Computed values

We ran DD-RSH-CAM on Ba2ZnF6 (I4/mmm) (-3% biaxial strain in the (110) plane) and found that its calculated band-gap energy is 10.83 eV. We ran PBEsol on monoclinic Cd2Ge2Sb3P (#5) (on the lattice of Zn2Ge2Sb3P) (remark: doubtful: the gap is so narrow that the bands may be inverted) and found that its electron band mass is 0.04 m_0. We ran HSE06 on orthorhombic MgHg2Zn3Te6 (#25) (at 3 GPa) and found that its electron band mass is 0.11 m_0. When trigonal zinc titanium nitride (ZnTiN2) (#156) is calculated with r²SCAN, the cell volume per atom is 10.6 Å3/atom. When tetragonal Y2Co4Si3P (#99) (+2% uniaxial strain along [110], other dimensions held) is calculated with r²SCAN, the mean NN distance is 2.400 Å, the minimum first-shell coordination distance d_min of P is 2.230 Å and the maximum first-shell bond length around phosphorus is 2.487 Å. When MgIn2S4 (P63mc) is calculated with rev-vdW-DF2, the directionally averaged hole effective mass (harmonic mean) is 1.547 m_0. When rhombohedral Co6Al (#148) (at 3 GPa) is calculated with SevenNet-l3i5 (machine-learned potential), the cell volume per atom is 11.2 Å3/atom. We ran r²SCAN on Zr4Ti4CdAg3 (I4mm) and found that its density ρ is 7.082 g/cc, its mean NN distance is 2.857 Å, its unit-cell edge length a is 4.955 Å, its unit-cell edge length c is 18.96 Å and its average Cd-site bond length (14 nearest neighbors) is 3.153 Å.